r²SCAN+rVV10 predicts that wurtzite-structure Ga0.75Sc0.25N with 16.7% of its cation sites occupied by B (stress-free, one quasi-random Ga28Sc12B8N48 cell) has a mean BEC of Ga perpendicular to c of 2.66 e, a mean Z*_zz of Ga (z ∥ c) of 2.80 e, a mean BEC of B perpendicular to c of 2.55 e, a mean Z*_zz of B (z ∥ c) of 2.32 e, a mean BEC of Sc perpendicular to c of 3.12 e and a mean Z*_zz of Sc (z ∥ c) of 3.38 e.
r²SCAN+rVV10 gives wurtzite GaN with Ca on 12.5% of the cation sites and Ti on 12.5% of the cation sites (stress-free, one quasi-random Ga36Ca6Ti6N48 cell) a mean BEC of Ga perpendicular to c of 2.73 e, a mean Z*_zz of Ga (z ∥ c) of 2.83 e, a mean BEC of Ti perpendicular to c of 3.46 e, a mean Z*_zz of Ti (z ∥ c) of 3.74 e, a mean BEC of Ca perpendicular to c of 2.19 e and a mean Z*_zz of Ca (z ∥ c) of 2.32 e.
r²SCAN+rVV10 predicts that Zn-Ta co-doped wurtzite GaN with 33.3% Zn and 16.7% Ta on the cation sites (stress-free, one quasi-random Ga24Zn16Ta8N48 cell) has a mean BEC of Ga perpendicular to c of 2.79 e, a mean Z*_zz of Ga (z ∥ c) of 2.88 e, a mean BEC of Ta perpendicular to c of 3.87 e, a mean Z*_zz of Ta (z ∥ c) of 4.49 e, a mean BEC of Zn perpendicular to c of 1.94 e and a mean Z*_zz of Zn (z ∥ c) of 2.11 e.
r²SCAN+rVV10 predicts that wurtzite-structure GaN with 16.7% of its cation sites occupied by Y ((0001) film at 0% biaxial strain, one quasi-random Ga40Y8N48 cell) has a mean BEC of Ga perpendicular to c of 2.67 e, a mean Z*_zz of Ga (z ∥ c) of 2.77 e, a mean BEC of Y perpendicular to c of 3.22 e, a mean Z*_zz of Y (z ∥ c) of 3.49 e, a mean BEC of N perpendicular to c of -2.76 e and a mean Z*_zz of N (z ∥ c) of -2.89 e.
r²SCAN+rVV10 predicts that Ca-Ta co-doped wurtzite GaN with 25% Ca and 12.5% Ta on the cation sites (stress-free, one quasi-random Ga30Ca12Ta6N48 cell) has a mean BEC of Ga perpendicular to c of 2.78 e, a mean Z*_zz of Ga (z ∥ c) of 2.72 e, a mean BEC of Ta perpendicular to c of 3.82 e, a mean Z*_zz of Ta (z ∥ c) of 3.88 e, a mean BEC of Ca perpendicular to c of 2.14 e and a mean Z*_zz of Ca (z ∥ c) of 2.32 e.
r²SCAN+rVV10 gives wurtzite-structure GaN with 50% of its cation sites occupied by Sc ((0001) film at -2% biaxial strain, one quasi-random Ga24Sc24N48 cell) a mean BEC of Ga perpendicular to c of 2.74 e, a mean Z*_zz of Ga (z ∥ c) of 2.84 e, a mean BEC of Sc perpendicular to c of 3.07 e, a mean Z*_zz of Sc (z ∥ c) of 3.24 e, a mean BEC of N perpendicular to c of -2.90 e and a mean Z*_zz of N (z ∥ c) of -3.04 e.
r²SCAN+rVV10 predicts that polar orthorhombic (Pca21) Hf0.5Zr0.5O2 with Ga on 6.25% of the cation sites and compensating vacancies on 1.56% of the O sites ((111) film at +2% biaxial strain, one quasi-random Hf15Zr15Ga2O63 cell) has an average Born effective charge of Ga of 3.48 e, an average Born effective charge of Hf of 5.22 e, an average Born effective charge of Zr of 5.28 e and an average Born effective charge of O of -2.61 e.
r²SCAN+rVV10 gives Sr-Si co-doped wurtzite GaN with 4.17% Sr and 4.17% Si on the cation sites (stress-free, one quasi-random Ga44Sr2Si2N48 cell) a mean BEC of Ga perpendicular to c of 2.65 e, a mean Z*_zz of Ga (z ∥ c) of 2.78 e, a mean BEC of Sr perpendicular to c of 2.31 e, a mean Z*_zz of Sr (z ∥ c) of 2.41 e, a mean BEC of Si perpendicular to c of 3.15 e and a mean Z*_zz of Si (z ∥ c) of 3.21 e.
r²SCAN+rVV10 gives Ca-Si co-doped wurtzite GaN with 16.7% Ca and 16.7% Si on the cation sites ((0001) film at -2% biaxial strain, one quasi-random Ga32Ca8Si8N48 cell) a mean BEC of Ga perpendicular to c of 2.65 e, a mean Z*_zz of Ga (z ∥ c) of 2.78 e, a mean BEC of Ca perpendicular to c of 2.24 e, a mean Z*_zz of Ca (z ∥ c) of 2.26 e, a mean BEC of Si perpendicular to c of 3.16 e and a mean Z*_zz of Si (z ∥ c) of 3.28 e.
r²SCAN+rVV10 predicts that wurtzite-structure GaN with 8.33% of its cation sites occupied by In ((0001) film at 0% biaxial strain, one quasi-random Ga44In4N48 cell) has a mean BEC of Ga perpendicular to c of 2.65 e, a mean Z*_zz of Ga (z ∥ c) of 2.78 e, a mean BEC of In perpendicular to c of 2.75 e, a mean Z*_zz of In (z ∥ c) of 2.91 e, a mean BEC of N perpendicular to c of -2.66 e and a mean Z*_zz of N (z ∥ c) of -2.79 e.
r²SCAN+rVV10 predicts that Mg-Zr co-doped wurtzite GaN with 16.7% Mg and 16.7% Zr on the cation sites ((0001) film at +2% biaxial strain, one quasi-random Ga32Mg8Zr8N48 cell) has a mean BEC of Ga perpendicular to c of 2.73 e, a mean Z*_zz of Ga (z ∥ c) of 2.82 e, a mean BEC of Mg perpendicular to c of 1.88 e, a mean Z*_zz of Mg (z ∥ c) of 2.07 e, a mean BEC of Zr perpendicular to c of 3.82 e and a mean Z*_zz of Zr (z ∥ c) of 4.43 e.
r²SCAN+rVV10 gives Ca-Ti co-doped wurtzite GaN with 4.17% Ca and 4.17% Ti on the cation sites (stress-free, one quasi-random Ga44Ca2Ti2N48 cell) a mean BEC of Ga perpendicular to c of 2.66 e, a mean Z*_zz of Ga (z ∥ c) of 2.79 e, a mean BEC of Ca perpendicular to c of 2.18 e, a mean Z*_zz of Ca (z ∥ c) of 2.30 e, a mean BEC of Ti perpendicular to c of 3.30 e and a mean Z*_zz of Ti (z ∥ c) of 3.79 e.
r²SCAN+rVV10 predicts that wurtzite-structure GaN with 16.7% of its cation sites occupied by La ((0001) film at -3% biaxial strain, one quasi-random Ga40La8N48 cell) has a mean BEC of Ga perpendicular to c of 2.65 e, a mean Z*_zz of Ga (z ∥ c) of 2.82 e, a mean BEC of La perpendicular to c of 3.91 e, a mean Z*_zz of La (z ∥ c) of 4.18 e, a mean BEC of N perpendicular to c of -2.86 e and a mean Z*_zz of N (z ∥ c) of -3.04 e.
r²SCAN+rVV10 gives wurtzite GaN with Gd on 8.33% of the cation sites (stress-free, one quasi-random Ga44Gd4N48 cell) a mean BEC of Ga perpendicular to c of 2.66 e, a mean Z*_zz of Ga (z ∥ c) of 2.78 e, a mean BEC of Gd perpendicular to c of 3.18 e, a mean Z*_zz of Gd (z ∥ c) of 3.47 e, a mean BEC of N perpendicular to c of -2.71 e and a mean Z*_zz of N (z ∥ c) of -2.84 e.
r²SCAN+rVV10 predicts that Pca2₁ ZrO2 with 6.25% Ga on cation sites, compensated by vacancies on 1.56% of O sites ((111) film at +3% biaxial strain, one quasi-random Zr30Ga2O63 cell) (remark: the polar phase is strongly distorted) has an average Born effective charge of Ga of 3.50 e, an average Born effective charge of Zr of 5.32 e and an average Born effective charge of O of -2.64 e.
r²SCAN+rVV10 predicts that wurtzite GaN with Mg on 12.5% of the cation sites and Zr on 12.5% of the cation sites (stress-free, one quasi-random Ga36Mg6Zr6N48 cell) has a mean BEC of Ga perpendicular to c of 2.68 e, a mean Z*_zz of Ga (z ∥ c) of 2.81 e, a mean BEC of Zr perpendicular to c of 3.79 e, a mean Z*_zz of Zr (z ∥ c) of 4.26 e, a mean BEC of Mg perpendicular to c of 1.87 e and a mean Z*_zz of Mg (z ∥ c) of 2.05 e.
r²SCAN+rVV10 predicts that wurtzite-type GaN containing O at 12.5% of anion sites and charge-balancing cation vacancies at 4.17% of cation sites (stress-free, Ga46N42O6 cell) has a mean BEC of Ga perpendicular to c of 2.63 e, a mean Z*_zz of Ga (z ∥ c) of 2.77 e, a mean BEC of N perpendicular to c of -2.56 e, a mean Z*_zz of N (z ∥ c) of -2.71 e, a mean BEC of O perpendicular to c of -2.30 e and a mean Z*_zz of O (z ∥ c) of -2.25 e.
r²SCAN+rVV10 gives wurtzite GaN with B on 16.7% of the cation sites (stress-free, one quasi-random Ga40B8N48 cell) a mean BEC of Ga perpendicular to c of 2.61 e, a mean Z*_zz of Ga (z ∥ c) of 2.77 e, a mean BEC of B perpendicular to c of 2.40 e, a mean Z*_zz of B (z ∥ c) of 2.42 e, a mean BEC of N perpendicular to c of -2.58 e and a mean Z*_zz of N (z ∥ c) of -2.71 e.
r²SCAN+rVV10 gives wurtzite GaN with Sc on 25% of the cation sites ((0001) film at +3% biaxial strain, one quasi-random Ga36Sc12N48 cell) a mean BEC of Ga perpendicular to c of 2.73 e, a mean Z*_zz of Ga (z ∥ c) of 2.82 e, a mean BEC of Sc perpendicular to c of 2.98 e, a mean Z*_zz of Sc (z ∥ c) of 3.46 e, a mean BEC of N perpendicular to c of -2.80 e and a mean Z*_zz of N (z ∥ c) of -2.98 e.
r²SCAN+rVV10 gives Mg-Mo co-doped wurtzite GaN with 12.5% Mg and 4.17% Mo on the cation sites (stress-free, one quasi-random Ga40Mg6Mo2N48 cell) a mean BEC of Ga perpendicular to c of 2.69 e, a mean Z*_zz of Ga (z ∥ c) of 2.80 e, a mean BEC of Mg perpendicular to c of 1.88 e, a mean Z*_zz of Mg (z ∥ c) of 2.11 e, a mean BEC of Mo perpendicular to c of 3.36 e and a mean Z*_zz of Mo (z ∥ c) of 4.31 e.
r²SCAN+rVV10 gives wurtzite-structure GaN with 4.17% of its cation sites occupied by Gd (stress-free, one quasi-random Ga46Gd2N48 cell) a mean BEC of Ga perpendicular to c of 2.65 e, a mean Z*_zz of Ga (z ∥ c) of 2.77 e, a mean BEC of Gd perpendicular to c of 3.18 e, a mean Z*_zz of Gd (z ∥ c) of 3.44 e, a mean BEC of N perpendicular to c of -2.67 e and a mean Z*_zz of N (z ∥ c) of -2.80 e.
r²SCAN+rVV10 gives wurtzite-structure GaN with 4.17% of its cation sites occupied by B ((0001) film at 0% biaxial strain, one quasi-random Ga46B2N48 cell) a mean BEC of Ga perpendicular to c of 2.63 e, a mean Z*_zz of Ga (z ∥ c) of 2.76 e, a mean BEC of B perpendicular to c of 2.40 e, a mean Z*_zz of B (z ∥ c) of 2.41 e, a mean BEC of N perpendicular to c of -2.62 e and a mean Z*_zz of N (z ∥ c) of -2.75 e.
r²SCAN+rVV10 gives O-deficient, Ga-doped monoclinic Hf0.5Zr0.5O2 (P21/c), 6.25% of cation sites holding Ga and 1.56% of O sites empty for charge neutrality (stress-free, one quasi-random Hf15Zr15Ga2O63 cell) an average Born effective charge of Ga of 3.49 e, an average Born effective charge of Hf of 5.13 e, an average Born effective charge of Zr of 5.23 e and an average Born effective charge of O of -2.58 e.
r²SCAN+rVV10 gives wurtzite-structure GaN with 16.7% of its cation sites occupied by B ((0001) film at +2% biaxial strain, one quasi-random Ga40B8N48 cell) a mean BEC of Ga perpendicular to c of 2.65 e, a mean Z*_zz of Ga (z ∥ c) of 2.78 e, a mean BEC of B perpendicular to c of 2.41 e, a mean Z*_zz of B (z ∥ c) of 2.45 e, a mean BEC of N perpendicular to c of -2.61 e and a mean Z*_zz of N (z ∥ c) of -2.72 e.
r²SCAN+rVV10 gives wurtzite GaN with Sr on 16.7% of the cation sites and Ge on 16.7% of the cation sites (stress-free, one quasi-random Ga32Sr8Ge8N48 cell) a mean BEC of Ga perpendicular to c of 2.72 e, a mean Z*_zz of Ga (z ∥ c) of 2.79 e, a mean BEC of Sr perpendicular to c of 2.32 e, a mean Z*_zz of Sr (z ∥ c) of 2.37 e, a mean BEC of Ge perpendicular to c of 3.14 e and a mean Z*_zz of Ge (z ∥ c) of 3.21 e.
r²SCAN+rVV10 gives wurtzite-structure GaN with 8.33% of its cation sites occupied by B ((0001) film at -2% biaxial strain, one quasi-random Ga44B4N48 cell) a mean BEC of Ga perpendicular to c of 2.60 e, a mean Z*_zz of Ga (z ∥ c) of 2.75 e, a mean BEC of B perpendicular to c of 2.34 e, a mean Z*_zz of B (z ∥ c) of 2.49 e, a mean BEC of N perpendicular to c of -2.57 e and a mean Z*_zz of N (z ∥ c) of -2.73 e.
r²SCAN+rVV10 predicts that wurtzite GaN with Li on 12.5% of the cation sites and Hf on 25% of the cation sites (stress-free, one quasi-random Ga30Hf12Li6N48 cell) has a mean BEC of Ga perpendicular to c of 2.74 e, a mean Z*_zz of Ga (z ∥ c) of 2.89 e, a mean BEC of Li perpendicular to c of 0.95 e, a mean Z*_zz of Li (z ∥ c) of 1.04 e, a mean BEC of Hf perpendicular to c of 3.54 e and a mean Z*_zz of Hf (z ∥ c) of 4.18 e.
r²SCAN+rVV10 predicts that wurtzite GaN with Ca on 16.7% of the cation sites and Ti on 16.7% of the cation sites ((0001) film at +2% biaxial strain, one quasi-random Ga32Ca8Ti8N48 cell) has a mean BEC of Ga perpendicular to c of 2.79 e, a mean Z*_zz of Ga (z ∥ c) of 2.85 e, a mean BEC of Ca perpendicular to c of 2.20 e, a mean Z*_zz of Ca (z ∥ c) of 2.37 e, a mean BEC of Ti perpendicular to c of 3.47 e and a mean Z*_zz of Ti (z ∥ c) of 3.79 e.
r²SCAN+rVV10 predicts that wurtzite-structure GaN with 8.33% of its cation sites occupied by Gd ((0001) film at -3% biaxial strain, one quasi-random Ga44Gd4N48 cell) has a mean BEC of Ga perpendicular to c of 2.62 e, a mean Z*_zz of Ga (z ∥ c) of 2.79 e, a mean BEC of Gd perpendicular to c of 3.25 e, a mean Z*_zz of Gd (z ∥ c) of 3.38 e, a mean BEC of N perpendicular to c of -2.67 e and a mean Z*_zz of N (z ∥ c) of -2.84 e.
r²SCAN+rVV10 gives Ca-Si co-doped wurtzite GaN with 8.33% Ca and 8.33% Si on the cation sites (stress-free, one quasi-random Ga40Ca4Si4N48 cell) a mean BEC of Ga perpendicular to c of 2.65 e, a mean Z*_zz of Ga (z ∥ c) of 2.78 e, a mean BEC of Ca perpendicular to c of 2.16 e, a mean Z*_zz of Ca (z ∥ c) of 2.27 e, a mean BEC of Si perpendicular to c of 3.19 e and a mean Z*_zz of Si (z ∥ c) of 3.26 e.
r²SCAN+rVV10 gives wurtzite-structure GaN with 33.3% of its cation sites occupied by In ((0001) film at -3% biaxial strain, one quasi-random Ga32In16N48 cell) a mean BEC of Ga perpendicular to c of 2.64 e, a mean Z*_zz of Ga (z ∥ c) of 2.84 e, a mean BEC of In perpendicular to c of 2.76 e, a mean Z*_zz of In (z ∥ c) of 2.93 e, a mean BEC of N perpendicular to c of -2.68 e and a mean Z*_zz of N (z ∥ c) of -2.87 e.
r²SCAN+rVV10 gives wurtzite GaN with 18.8% Be on the cation sublattice compensated by V_N on 6.25% of N sites (stress-free, one quasi-random Ga39Be9N45 cell) a mean BEC of Ga perpendicular to c of 2.56 e, a mean Z*_zz of Ga (z ∥ c) of 2.67 e, a mean BEC of Be perpendicular to c of 1.56 e, a mean Z*_zz of Be (z ∥ c) of 1.75 e, a mean BEC of N perpendicular to c of -2.53 e and a mean Z*_zz of N (z ∥ c) of -2.66 e.